Simulation summary

Crystal, System, Theory, Remark, Calculated gap of the cell at Γ (before the molecule comes) [eV], "Calculated gap of the cell at Γ (with the molecule beside it, before it reacts) [eV]", Calculated gap of the cell at Γ (in the product) [eV]
amorphous La2Si2O7, "reaction Si-O + NH3 → Si-NH2 + H-O of one molecule with one Si-O bond, at one 1.71 Å bond picked as typical, with the attacked Si bonded to 4 O, and the leaving O to 2 Si and 1 La at angles of 88° and 127° to the bond", r2SCAN+rVV10, a learned potential made the glass, 4.59, 4.68, 4.64